Within PET-OMAD-S (machine-learned potential), Al$_{3}$As$_{2}$Sb (space group Cm) is found to have an atomic volume of 24.9 Å3/atom.